Computed values

| Crystal | Space group | Functional | Remark | Result |
|---|---|---|---|---|
| Fr<sub>2</sub>KLaI<sub>6</sub> | #225 | PBEsol | doubtful | directionally averaged hole effective mass (harmonic mean) 1.307 mₑ |
| Sr<sub>2</sub>SiO<sub>4</sub> | #70 | LDA | doubtful | directionally averaged hole effective mass (harmonic mean) 1.991 mₑ |
| CdSbO<sub>2</sub>I | #11 | r2SCAN | - | directionally averaged hole effective mass (harmonic mean) 0.793 mₑ; G<sub>H</sub> 14.42 GPa; Hill-averaged Young's modulus 39.75 GPa; ν<sub>H</sub> 0.379; v<sub>L</sub> (polycrystal) 3.454 km s⁻¹ |
| SrZrF6 | Fm-3m | r²SCAN+SOC | doubtful | directionally averaged hole effective mass (harmonic mean) 6.187 mₑ |
| CsGaSe<sub>2</sub> | #15 | optB86b-vdW | - | directionally averaged hole effective mass (harmonic mean) 1.482 mₑ |
| Ag2GaBS4 | I-4 | LDA | - | directionally averaged hole effective mass (harmonic mean) 0.719 mₑ |
| Ba4SbI2Cl3 | Cm | HSE06 | - | directionally averaged hole effective mass (harmonic mean) 0.721 mₑ |
| CsLaTe<sub>2</sub> | #160 | r2SCAN | - | directionally averaged hole effective mass (harmonic mean) 0.645 mₑ |
| Mg<sub>3</sub>ZnO<sub>2</sub>S<sub>2</sub> | #5 | HISS | doubtful | directionally averaged hole effective mass (harmonic mean) 3.305 mₑ |
| CdZn<sub>4</sub>SeTe<sub>4</sub> | #160 | r2SCAN | - | directionally averaged hole effective mass (harmonic mean) 0.285 mₑ |
| DyNi2O6 | P-31m | PBEsol+U | doubtful: the gap is so narrow that the bands may be inverted | directionally averaged hole effective mass (harmonic mean) 2.173 mₑ |
| CdMg3STe3 | R3m | MS0 | - | directionally averaged hole effective mass (harmonic mean) 0.432 mₑ |